Calculated properties

Calculations on a layer of adsorbed CN on Si-terminated hexagonal MoSi2(10-11) (1.07 nm² cell) with rev-vdW-DF2 (remark: not checked against measurements; the surface itself rearranges) yield a ΔEf per adsorbate at θ = 0.9 nm⁻² (ref. CH4(g), NH3(g), H2(g)) of 1.90 eV, a ΔEf per adsorbate at θ = 3.7 nm⁻² (ref. CH4(g), NH3(g), H2(g)) of 2.16 eV, a ΔEf per adsorbate at θ = 5.6 nm⁻² (ref. CH4(g), NH3(g), H2(g)) of 2.29 eV, a ΔEf per adsorbate at θ = 7.5 nm⁻² (ref. CH4(g), NH3(g), H2(g)) of 2.33 eV and a ΔEf per adsorbate at θ = 8.4 nm⁻² (ref. CH4(g), NH3(g), H2(g)) of 2.36 eV.
With rev-vdW-DF2, we obtain for the reaction SiHCH3* → SiCH3* + H* on Mo(110) (remark: the saddle is mainly another motion than the bond's breaking) a Si–H distance in the transition state, breaking bond of 1.74 Å, a magnitude of the imaginary frequency at the transition state in the rigid-slab approximation of 471 1/cm, a net Bader charge on the adsorbate in the activated complex of -0.35 e and a ZPVE correction to the forward barrier height of -0.03 eV.
Calculations on an O atom (bonded to 1 In, 1 Ga and 1 Zn at 1.87 to 2.19 Å) in amorphous 2:2:1 indium-gallium-zinc oxide (defect-free, quenched sample 4) with HSE06 on r²SCAN geometries (remark: such values missed their lab check; a learned potential made the glass) yield a ¹⁷O NMR quadrupolar coupling parameter C_Q of 4.49 MHz.
With HSE06 on r²SCAN geometries, we obtain for an In atom (bonded to 7 O; 2.92 Å from the defect) at interstitial H (charge -1; as a hydroxyl; nearest metals Zn at 2.5 Å, Ga at 2.7 Å, Ga at 2.8 Å, Zn at 2.8 Å and In at 2.9 Å) in melt-quenched amorphous InGaZnO4 (quench rate 3 K/ps) (remark: such values missed their lab check, which had only other elements; a learned potential made the glass; metals trap two of the electrons, and in HSE06 such forms are almost never as stable as charge +1) a quadrupole coupling constant C_Q of ¹¹⁵In of -132 MHz.
With r²SCAN+rVV10, we obtain for a 6-atom Ti cluster on Si(111), with one CH3 on each top Si atom (remark: this method missed its lab check; reactions weren't searched for, so a lower one may exist) an energy difference E(surface bonds broken) − E(lowest intact form) of -2.45 eV.
With HSE06 on r²SCAN+rVV10 geometries, we obtain for polar orthorhombic (Pca21) ZrO2 with Ti on 6.25% of the cation sites ((001) film at 0% biaxial strain, one quasi-random Zr30Ti2O64 cell, uniform polarization reversal through the tetragonal structure) a computed electronic band gap (at the transition state) of 4.9 eV.
With optB88-vdW//rev-vdW-DF2, we obtain for the dissociation of adsorbed Rh(C2H5)(CO)2 into adsorbed Rh(C2H4)(CO)2 and H on the Al/Rh-terminated RhAl(110) surface (remark: the same calculation in rev-vdW-DF2 missed its lab check; the barrier may be too low, as DFT didn't follow the whole path) an Ea from the adsorbed reactant of 0.47 eV.
With rev-vdW-DF2, we obtain for COOH* dissociation to COH* + O* at the (211) surface of iridium an O–C distance in the transition state, breaking bond of 1.95 Å, a magnitude of the imaginary frequency at the transition state in the rigid-slab approximation of 402 1/cm, a net Bader charge on the adsorbate in the activated complex of -0.70 e and a ZPVE correction to the forward barrier height of -0.08 eV.
Calculations on migration of the B interstitial in titanium aluminide (space group P4/mmm) (in the fastest direction, along [001], under 1 bar each of B2H6 and H2, as if the solution stayed dilute and no compound formed) with r²SCAN+rVV10 + harmonic transition-state theory on rescaled r²SCAN geometries and vibrations (remark: not checked against measurements; run without spin, though r2SCAN would give the crystal moments; beyond the dilute limit, so only a formal value) yield a log10 permeability in atoms/(m·s) at 100 °C of -1.0, a log10 permeability in atoms/(m·s) at 400 °C of 12.1 and a log10 permeability in atoms/(m·s) at 800 °C of 18.3.
Calculations on the reaction Ru(tmm)(CO)3 → Ru(tmm)(CO)3* (between the inhibitors; Ru(tmm)(CO)3 = tricarbonyl(trimethylenemethane)ruthenium) at a full inhibitor layer of (dimethylamino)trimethylsilane (bound by SiMe3(NMe2) → SiC5H14N* + ½ H2; 1.9 per nm²) on bare Ru(0001) (1.57 nm² cell) with rev-vdW-DF2//r²SCAN+rVV10 (remark: not checked against measurements; the inhibitors move aside, over an unknown barrier) yield an energy change of reaction from isolated reactants to adsorbed products of -1.57 eV.
With r²SCAN with HSE06 band edges, we obtain for Co on Al's site in ScAl7N8 (space group Cm) (an ordered alloy, on the 2a site with 4 N neighbours at a mean 1.91 Å) (remark: less sure for a partly filled d or f shell; the carriers may be the host's own; a charge may not be stable; the host's gap may be too narrow; this method missed its lab check) a (+2/+1) charge transition level above the VBM of 0.54 eV and a (+2/+1) charge transition level below the CBM of 4.81 eV.
With r²SCAN+rVV10, we obtain for a vacant O site at the 180° domain wall lying in the (010) plane of the polar o-phase (Pca2₁) of HfO2 (with the tetragonal pattern kept and the polar layers in register, charge +2, defect at (0.25, 0.25, 0.25) of the non-polar parent's cell, 4-fold O site, one defect per 53 Å² of wall) (remark: not checked against measurements; uncorrected for its images' field, which can attract the wall) a magnitude of the defect energy difference between the two domains of 0.001 eV.
With DFT (r2SCAN), we obtain for a gallium dangling bond back-bonded to three nitrogen atoms near the interface of SiO2 with the (1-100) surface of GaN (0.6 Å into the GaN from interface 1) (remark: one site in one model; shallow levels aren't counted) a charge state with minimum formation energy at the GaN VBM of 1 e and a q(EF = E_CBM), GaN of 0.00 e.
With r²SCAN on r²SCAN+rVV10 geometries, we obtain for a surface Si atom (bonded to H, 3 Co and 2 Si, and to Ge of the adsorbate; 0.1 Å below the adsorbate-free surface's top heavy atom) beside reacted GeH4 (split into GeH2 (on Co and Si) and 2 × H (on Si)) on bare CoSi2(111), ending in a Si-Co-Si trilayer (coverage 0.91 per nm²) (remark: other products may be lower) a Bader atomic charge q(Si) in the electronic ground state of 0.89 e and a Bader charge on core-ionised Si, counting the hole's positive charge of -0.15 e.
With HSE06//r²SCAN+rVV10, we obtain for the removal of one surface atom as SiF4(g) on 4H-SiC(0001), with one H on each top Si atom, after replacing 6.1 H per nm² by F (0.98 nm² cell) (remark: not checked against measurements; an upper bound; on the hexagonally stacked one of this polytype's two terraces) an E_removal (easiest site found, any ligands from the surface) of 8.82 eV.
Calculations on a Zn atom (bonded to 4 O; 2.40 Å from the defect) at interstitial H (charge -1; as H on metal; nearest metals Zn at 1.6 Å, Zn at 1.7 Å, Zn at 2.4 Å, Zn at 2.8 Å and Ga at 3.5 Å) in a-GaZnO (Ga:Zn = 2:1) with DFT (r2SCAN) (remark: such values missed their lab check; a learned potential made the glass; usually not the lowest form at this charge; includes a lasting rearrangement of the glass) yield an electric quadrupole interaction constant C_Q(⁶⁷Zn) of 20.6 MHz and a quadrupolar asymmetry parameter ηQ of 0.53.